Simulation summary

[HSE06 on HSE06+D3(BJ) geometries] amorphous HfO2/monolayer WSe2 stack, Hf atom (bonded to 6 O at 1.96 to 2.23 Å; 4.9 Å from the defect's centre; 2.9 Å into the amorphous HfO2 from the interface) at interstitial H (charge +1; 1.7 Å into the amorphous HfO2 from the interface) in a stack (remark: one small model of the interface; includes a wider rearrangement of the stack): intrinsic-atomic-orbital (IAO) charge of Hf (ground state) = 1.55 e
[HSE06] HfO2 on SiO2/Si(001), Hf atom (bonded to 6 O at 1.98 to 2.35 Å; 3.7 Å into the amorphous HfO2 from the SiO2/HfO2 interface nearest the channel's lower face) in a stack (remark: one small model of the interface): intrinsic-atomic-orbital (IAO) charge of Hf (ground state) = 1.57 e
[HSE06] HfO2 on Si(001), Hf atom (bonded to 7 O at 2.03 to 2.35 Å; 2.8 Å from the defect's centre; 3.1 Å into the amorphous HfO2 from the interface) at an O vacancy with added H (charge +1; 1.7 Å into the amorphous HfO2 from the interface) in a stack (remark: one small model of the interface; atoms move off their sites; the passivant doesn't stay bonded at the defect): intrinsic-atomic-orbital (IAO) charge of Hf (ground state) = 1.54 e
[HSE06] a-HfO2-coated a-InGaZnO4, Hf atom (bonded to 6 O at 2.01 to 2.23 Å; 2.3 Å from the defect's centre; 0.4 Å into the amorphous HfO2 from the interface) at an O vacancy (charge 0; 0.9 Å into the amorphous InGaZnO4 from the interface) in a stack (remark: one small model of the interface): intrinsic-atomic-orbital (IAO) charge of Hf (ground state) = 1.51 e
[HSE06] m-HfO2(001) on a-SiO2, Hf atom (bonded to 6 O at 1.90 to 2.42 Å; 2.1 Å from the defect's centre; 1.5 Å into the monoclinic HfO2 from the interface) at an O vacancy (charge 0; 3.4 Å into the monoclinic HfO2 from the interface) in a stack (remark: one small model of the interface): intrinsic-atomic-orbital (IAO) charge of Hf (ground state) = 1.27 e
[HSE06 on HSE06+D3(BJ) geometries] amorphous HfO2/monolayer WS2 stack, Hf atom (bonded to 5 O at 1.93 to 2.12 Å; 2.5 Å from the defect's centre; 2.0 Å into the amorphous HfO2 from the interface) at an O vacancy (charge +2; 2.1 Å into the amorphous HfO2 from the interface) in a stack (remark: one small model of the interface; includes a wider rearrangement of the stack): intrinsic-atomic-orbital (IAO) charge of Hf (ground state) = 1.54 e
[HSE06 on HSE06+D3(BJ) geometries] amorphous HfO2 on monolayer MoS2, Hf atom (bonded to 5 O at 1.93 to 2.36 Å and 1 S at 2.94 Å; 2.1 Å from the defect's centre; 1.4 Å into the amorphous HfO2 from the interface) at an O dangling bond (backed by two Hf) (charge 0; spin moment 1 μB; 1.2 Å into the amorphous HfO2 from the interface) in a stack (remark: one small model of the interface): intrinsic-atomic-orbital (IAO) charge of Hf (ground state) = 1.48 e